Calculated properties

Task: estimate the r²SCAN with HSE06 band edges result for molybdenum-site niobium (Nb$_{Mo}$) in wolframite-type MgMoO$_{4}$ (space group P2/c, monoclinic) (at the chemical potential limit most favorable to the defect).
Answer: E$_{form}$ at the VBM (q = 0) 1.84 eV and E$_{form}$ at the VBM (q = -1) 2.97 eV

Q: What does r²SCAN with HSE06 band edges give for a native scandium interstitial (Sc$_{i}$) in ScAlO$_{3}$ perovskite (space group Pnma, orthorhombic) (at the chemical potential limit most favorable to the defect) (remark: further charges may be stable)?
A: The E$_{form}$ at the VBM (q = +3) is -5.38 eV and the E$_{form}$ at the VBM (q = +2) is -0.70 eV.

Q: What does r²SCAN with HSE06 band edges give for potassium-site barium (Ba$_{K}$) in monoclinic K$_{3}$Cd$_{2}$SbO$_{6}$ (space group C2/m, monoclinic) (Wyckoff site 4g, x = 0, y = 0.32, z = 0, growth conditions minimizing the defect's E$_{form}$)?
A: The E$_{form}$ at the VBM (q = 0) is 1.55 eV.

Task: estimate the r²SCAN with HSE06 band edges result for a niobium-site vacancy (V$_{Nb}$) in monoclinic ZnZrNb$_{2}$O$_{8}$ (space group P2, monoclinic) (Wyckoff position 1d (0.5, 0.89, 0.5), growth conditions most favorable for the defect) (remark: further charges may be stable).
Answer: E$_{form}$ at the VBM (q = +3) 3.57 eV, E$_{form}$ at the VBM (q = +2) 4.46 eV, E$_{form}$ at the VBM (q = +1) 5.50 eV, E$_{form}$ at the VBM (q = 0) 6.65 eV, E$_{form}$ at the VBM (q = -1) 8.41 eV and E$_{form}$ at the VBM (q = -2) 11.11 eV